DFT results

compound; space group; system; theory; result
V(110) surface; Im-3m, No. 229; t_film = 6.4 Å; WC; electronic DOS in a window of about ±0.2 eV centered on the Fermi energy 1.692 states/eV per atom
rutile-type IrO2(100) surface; -; t_film = 6.7 Å; vdW-DF-cx; electronic DOS in a window of about ±0.2 eV centered on the Fermi energy 0.788 states/eV per atom
PbTiTe3; R3m, No. 160; freestanding sheet, thickness of 2 layers; rev-vdW-DF2; "mean nearest-neighbor separation 2.876 Å; height difference Δz between the highest and lowest atoms 18.96 Å; average layer spacing d_avg 10.98 Å"
CrF3; R-3c, No. 167; substitutional Co on the Cr site (CoCr), site fraction 1/8; PBEsol; highest spin moment of any atom 2.365 μB